Computed values

HSE06 gives the (110) surface plane of tetragonal Pd5AgZn4 (P4/mmm) (thickness t = 8.2 Å) (remark: doubtful: it includes the strain energy of another functional's geometry) a surface energy of 1.26 J/m².